Calculated properties

Q: What does r2SCAN on a learned potential's geometries give for an excess nitrogen atom in a-Ti35Al15N50 (avg. across cells) (remark: an unconverged hop may be higher; exchange with the host's own atoms wasn't searched, and may be easier; a learned potential made the glass)?
A: The average hop distance along the lowest-barrier percolating path is 1.5 Å.

Q: What does r2SCAN on a learned potential's geometries give for an excess fluorine atom in a-W36Si14N50 (avg. across cells) (remark: an unconverged hop may be higher; a learned potential made the glass)?
A: The average hop distance along the lowest-barrier percolating path is 1.7 Å.

Q: What does r2SCAN on a learned potential's geometries give for an extra C atom in amorphous W4N (mean over cells) (remark: a learned potential made the glass)?
A: The average hop distance along the lowest-barrier percolating path is 1.5 Å.